DFT results

crystal & space group & case & theory & result & experiment \\
\hline
KBiTi2O6 & Pmma & - & r²SCAN & atomic volume 13 Å³/atom & - \\
V & Pm-3n & no spin & GGA-PBE & theoretical density 6.17 g/cm³; energy of cohesion 5.34 eV/atom; DOS at E$_F$ 1.14 per eV per atom & V (Im-3m): density 6.03 g/cm³ (293 K), cohesive energy 5.31 eV per atom (0 K) \\
Sr5Co2Fe2O11 & I4/mmm & - & r2SCAN+U & largest atom-resolved magnetic moment 3.71 μB; μ_0M_s 0.00 T; FM stabilisation energy against the most favourable competing order -263 meV per magnetic atom & - \\
monoclinic Al$_2$TiMgLa$_2$ & C2/m & - & r²SCAN & atomic volume 24 Å³/atom & - \\
BaDy2NiO5 & Pnma & - & r2SCAN+U & degree of spin polarisation of a current flowing in the best direction 0.0 %; largest altermagnetic splitting between spin-up and spin-down bands 0.00 eV; avg. altermagnetic splitting ΔE$_{avg}$ 0.000 eV; E(lowest non-altermagnetic order) − E(lowest altermagnetic order) -0.8 meV per magnetic atom & - \\
Y3Ge & Cmcm & - & r²SCAN & enthalpy of formation -0.6 eV/atom & - \\
cubic InNi$_4$Sm & F-43m & - & r²SCAN & theoretical density 9.53 g/cm³; formation energy ΔE$_{cp}$ relative to the most competing phases 1 meV/atom; DOS at E$_F$ 0.63 per eV per atom & - \\
cubic TlYb$_3$ & Pm-3m & - & r²SCAN & enthalpy of formation -0.3 eV/atom & - \\